DFT results

At the LDA level, a (111) slab of L12 AlZr3 (5.1 Å film) shows a calculated E_gap of 0.00 eV. Experiment gives bulk AlZr3 (Pm-3m) a band gap of 0 eV (a metal, no gap).

At the r²SCAN level, AlGa5P4As2 [P3m1, No. 156] (remark: doubtful: it includes the strain energy of another functional's geometry) shows a formation energy of -0.50 eV per atom.

At the GGA-PBEsol level, a neutral Na interstitial in Na2FBr [R-3m] (52-atom cell) shows a maximum change in position of a host atom of 1.675 angstrom.

According to GGA-PBE, a (100) slab of Fe2BaP2O8 [P-1, No. 2] (8.1 Å film) has an average distance from each atom to its closest neighbor of 1.713 angstrom, a film thickness t from the outermost nuclear positions of 7.204 angstrom and a closest atom–atom distance of 1.525 angstrom.

According to HSE03, NbDyO4 [P2/c, No. 13] has a maximum atom-resolved spin moment of 4.912 μ_B.

According to r²SCAN, ReMgN2 [P63/mmc, No. 194] has an atomic volume of 9.8 A^3/atom.

At the LDA level, the neutral point defect N_i in WC-type NbN (36-atom cell, Nb-rich) shows an E_f of 7.03 eV.

According to PBE0, Na4PBr [R-3m, No. 166] has a calculated energy of the lowest unoccupied state relative to the highest occupied state of 1.104 eV.

At the r²SCAN level, a (11-20) slab of Na2BaS2 [P-3m1, No. 164] (13.6 Å film) shows an E_surf of 0.58 J/m^2.

According to GGA-PBE, Zn4Si3GeN8 [P1, No. 1] has an average electronic part of the relative permittivity of 5.177 and a long-wavelength refractive index n∞ averaged over polarisation directions of 2.275.

At the GGA-PBE level, the (11-20) surface of ZnSiN2 [R-3m] (8.5 Å film) shows an IP of 5.34 eV.

According to HSE, the (010) surface of Sc2In3AlN6 [C2/m] (9.6 Å film) has an electron affinity χ of 3.17 eV.